DFT results

With DFT (r2SCAN), we obtain for an added nitrogen atom in amorphous Ta$_{50}$N$_{32}$O$_{18}$ (mean over cells) (remark: not checked against measurements; a site's energy may be too low, if the glass itself settled; a most stable site has a host atom moved to another place, and a lower one may have been missed; a cell of the glass isn't fully settled; the settled glass's own saddles weren't calculated, which makes the barrier unsure; an unconverged hop may be higher; exchange with the host's own atoms wasn't searched, and may be easier; a learned potential made the glass) a zero-point correction to the activation energy of diffusion of -0.01 eV.
With DFT (r2SCAN), we obtain for an added carbon atom in amorphous Al$_{60}$Ti$_{40}$ (mean over cells) (remark: not checked against measurements; a learned potential made the glass) a zero-point correction to the activation energy of diffusion of -0.03 eV.
With DFT (r2SCAN), we obtain for an extra O atom in amorphous Ti35Si22N43 (mean over cells) (remark: not checked against measurements; a most stable site has a host atom moved to another place, and a lower one may have been missed; a site's energy may be too low, if the glass itself settled; a cell of the glass isn't fully settled; the settled glass's own saddles weren't calculated, which makes the barrier unsure; a learned potential made the glass) a zero-point correction to the activation energy of diffusion of -0.03 eV.
Calculations on an added boron atom in amorphous Ta$_{36}$Si$_{14}$N$_{50}$ (mean over cells) with DFT (r2SCAN) (remark: not checked against measurements; the glass itself settled at a site, which makes this unsure; the glass itself settled at a saddle, which makes this unsure; a most stable site has a host atom moved to another place, and a lower one may have been missed; a learned potential made the glass) yield a zero-point correction to the activation energy of diffusion of -0.03 eV.